Within HISS, a (10-10) slab of MgO6Sc2Sn (approximately 9 Å thick, indexed in the ordered unit cell, with In on the outermost Sc sites) is found to have an E_vac − E_VBM of 7.05 eV.